First-principles data

When interstitial H in amorphous In-Ga-Zn oxide (In:Ga:Zn = 1:2:1) (32 sampled sites that can trap electrons, Fermi level at the conduction band minimum) is calculated with HISS (remark: a learned potential made the glass), the fraction of sites with stable charge state -1 is 16 %.